Calculated properties

formula & symmetry & case & method & remark & result \\
\hline
reaction Co(Me-amd)2* → Co(Me-amd)* + Me-amd* on Si-terminated CoSi2(111) precovered with 2.0 Me-amd per nm² & - & 1.49 nm² cell, Me-amd: N,N'-dimethylacetamidinate & harmonic transition-state theory on rev-vdW-DF2 & this method missed its lab check on clean surfaces' barriers; the layer rearranges into a higher form than its reference, and a lower one may exist; no saddle was found on the path; may be too fast, as any rise to the separated fragments isn't counted & log10(k$_{f}$/s⁻¹) at 200 °C 11.7; log10(k$_{f}$/s⁻¹) at 300 °C 12.0; log10(k$_{f}$/s⁻¹) at 400 °C 12.1; log10 γ (reaction probability per gas-phase collision with the surface, no blocking by the layer, 300 °C) 0.0 \\
alpha-Al2O3 & R-3c & Cl on O's site next to F on O's site, charge -2 & r2SCAN & such values missed their lab check, which had only other elements & Al 2p binding energy shift from the defect-free crystal in the initial-state approximation, for one atom 3.2 Å from the defect centre (lower value of 2 site types at this distance) -0.56 eV; initial-state Al 2p core-level binding energy shift relative to the pristine crystal for an atom 3.2 Å from the defect center (higher value of 2 inequivalent site types at that distance) -0.23 eV \\